crystal; symmetry; method; result
Na23AuSi12O36; P1, no. 1; HSE; "calculated band gap with spin-orbit coupling 5.14 eV; density 2.87 g/cm³; energy above competing phases 20 meV/atom"
K27NaLi4Si32; R3, no. 146; r²SCAN; net magnetic moment 0.00 μB per atom
Ca2Pd5O12; P-1; r²SCAN; net magnetic moment 0.00 μB per atom
Zr3Al; I4/mmm; r²SCAN; mean energy of a set of vacancies 2.03 eV